Task: estimate the r2SCAN+rVV10 result for Sr3SnSe2S2 in #8.
Answer: net magnetic moment 0.00 μB per atom

Task: estimate the DFT (r2SCAN) result for Zr3Tl2B4 in P-3m1.
Answer: net magnetic moment 0.08 μB per atom